Computed values

Q: What does PET-OMat-S+D3(BJ) (machine-learned potential) give for TiSn2PtSe8 (P2/m) (remark: doubtful: it relaxed to a cell whose proportions differ from the given one's by over 8%)?
A: The Hill-averaged shear modulus G_H is 20.08 GPa, the Hill-averaged Young's modulus is 52.09 GPa and the ν (Hill average) is 0.297.

Q: What does OFR2 give for Sc5Ag4Tl (P4/mmm)?
A: The calculated band gap is 0.0 eV.

Task: estimate the PET-OMat-S (machine-learned potential) result for Co₂Sn₃ (R3̄c, no. 167) (remark: without LO-TO splitting).
Answer: ω_max(Γ) 232 1/cm

Q: What does vdW-DF3-opt2 give for Ca₂PbI₆ (P3̄1m, no. 162)?
A: The Hill-averaged shear modulus G_H is 7.49 GPa, the Hill-averaged Young's modulus is 19.09 GPa, the elastic constant C11 is 30.48 GPa, the elastic constant C12 is 8.88 GPa and the elastic constant C13 is 8.13 GPa.

Q: What does DD-r2SCANH give for C₃BrN (P2₁/m, no. 11) (under an applied pressure of 2 GPa)?
A: The calculated minimum vertical band gap is 5.628 eV.

Q: What does PET-OMat-S (machine-learned potential) give for Ba₆Re₂N₆O (R3̄, no. 148) (+0.8% (0001) biaxial strain)?
A: The strain energy E_s is 1.070 meV atom⁻¹ and the average of the two in-plane principal stresses (tension taken as positive) is 0.902 GPa.

Task: estimate the SCAN+rVV10 result for ZrTaSTe₃ (P3m1, no. 156) (+1.5% (0001) biaxial strain).
Answer: calculated band gap 0.0 eV

Task: estimate the DFT (r2SCAN) result for Mo₂Ru₃IrCo₂ (Pmm2, no. 25).
Answer: calculated band gap 0.0 eV

Task: estimate the PET-OMat-S (machine-learned potential) result for MnIn2SnO6 (R3) (+3% biaxial strain in the (10-10) plane).
Answer: volume 13 Å^3/atom

Task: estimate the HISS result for HoFe₃B₂ (P6/mmm, no. 191) (remark: doubtful).
Answer: electronic density of states near the Fermi level (within about 0.2 eV) 0.534 states/eV per atom

Q: What does DFT (PBEsol) give for CsYS₂ (R3̄m, no. 166)?
A: The formation energy from the elements is -1.9 eV atom⁻¹.

Task: estimate the DFT (r2SCAN) result for ZrW₂VC₄ (C2/m, no. 12) (remark: doubtful: the cells may differ in a second way, such as a distortion that only some of them made, so their differences needn't come from the stated change).
Answer: ⟨d_NN⟩ 2.134 Å, a-axis length 10.30 Å, lattice parameter b 3.090 Å, lattice constant c 5.453 Å, conventional unit cell angle β 99.19 ° and average distance from the V site to its 6 nearest neighbors 2.169 Å